| crystal | case | theory | remark | increase in s-electron count within the atomic sphere relative to the same atom without the defect |
|---|---|---|---|---|
| amorphous In-Ga-Zn oxide (In:Ga:Zn = 1:4:1) | In atom (with a share of the trapped electrons; neighbours O at 2.25, 2.30, 2.31, 2.40 and 2.64 Å; nearest metal Zn at 3.27 Å; 2.5 Å from the defect) at an O vacancy holding one H (charge -1; as H on metal; the missing O was bonded to 1 In, 1 Ga and 1 Zn; nearest metals Zn at 2.2 Å, Ga at 2.2 Å, In at 2.5 Å, Ga at 2.8 Å and Zn at 3.1 Å) | r²SCAN | a learned potential made the glass; it may ionize in a larger cell; metals trap two of the electrons, and in HSE06 such forms are almost never as stable as charge +1 | 0.30 |
| indium zinc oxide (amorphous, 1 In per 3 Zn) | In atom (with a share of the trapped electrons; neighbours O at 2.11, 2.22 and 2.27 Å; nearest metal Zn at 2.72 Å; 1.88 Å from the defect) at an O vacancy holding one H (charge -1; as H on metal; the missing O was bonded to 3 In and 1 Zn; nearest metals Zn at 1.8 Å, In at 1.9 Å, Zn at 2.0 Å, In at 2.8 Å and In at 3.7 Å) | r²SCAN | a learned potential made the glass; it may ionize in a larger cell; metals trap two of the electrons, and in HSE06 such forms are almost never as stable as charge +1; includes a lasting rearrangement of the glass | 0.20 |
| amorphous indium gallium zinc oxide with an atomic ratio of In:Ga:Zn = 4:1:1 | In atom (with a share of the trapped electrons; neighbours O at 2.08, 2.09, 2.15 and 2.22 Å; nearest metal In at 3.08 Å; 2.03 Å from the defect) at an O vacancy (charge 0; the missing O was bonded to 4 In; nearest metals In at 1.8 Å, In at 2.0 Å, In at 2.4 Å, In at 2.7 Å and In at 3.6 Å) | r²SCAN | a learned potential made the glass; it may ionize in a larger cell | 0.05 |
| indium gallium oxide (amorphous, 1 In per 2 Ga) | Ga atom (with a share of the trapped electrons; neighbours O at 1.91, 1.98, 2.08 and 2.10 Å; nearest metal In at 2.75 Å; 1.63 Å from the defect) at an O vacancy holding one H (charge -1; as H on metal; the missing O was bonded to 1 In and 2 Ga; nearest metals Ga at 1.6 Å, In at 1.7 Å, Ga at 2.1 Å, Ga at 3.2 Å and Ga at 3.8 Å) | r²SCAN | a learned potential made the glass; metals trap two of the electrons, and in HSE06 such forms are almost never as stable as charge +1 | 0.08 |
| indium gallium oxide (amorphous, 3 In per 1 Ga) | Ga atom (with a share of the trapped electrons; neighbours O at 1.89, 1.91, 2.05 and 2.10 Å; nearest metal In at 3.05 Å; 1.62 Å from the defect) at an O vacancy (charge 0; the missing O was bonded to 3 In and 1 Ga; nearest metals Ga at 1.6 Å, In at 2.0 Å, In at 2.3 Å, In at 2.7 Å and Ga at 3.4 Å) | r²SCAN | a learned potential made the glass; it may ionize in a larger cell | 0.07 |
| amorphous In-Ga oxide (In:Ga = 1:1) | Ga atom (with a share of the trapped electrons; neighbours O at 1.87, 1.97 and 2.04 Å; nearest metal Ga at 2.54 Å; 3.99 Å from the defect) at an O vacancy holding one H (charge -1; as H on metal; the missing O was bonded to 2 In and 2 Ga; nearest metals Ga at 1.9 Å, In at 2.1 Å, In at 2.2 Å, Ga at 2.3 Å and Ga at 3.6 Å) | r²SCAN | a learned potential made the glass; metals trap two of the electrons, and in HSE06 such forms are almost never as stable as charge +1 | 0.16 |
| amorphous In-Ga-Zn oxide (In:Ga:Zn = 2:3:1) | Ga atom (with a share of the trapped electrons; neighbours O at 1.86, 1.90 and 1.93 Å; nearest metal In at 2.69 Å; 4.2 Å from the defect) at an O vacancy holding one H (charge -1; as H on metal; the missing O was bonded to 1 In, 1 Ga and 2 Zn; nearest metals Zn at 1.8 Å, Zn at 1.9 Å, Ga at 2.1 Å, In at 2.4 Å and In at 3.4 Å) | r²SCAN | a learned potential made the glass; metals trap two of the electrons, and in HSE06 such forms are almost never as stable as charge +1 | 0.11 |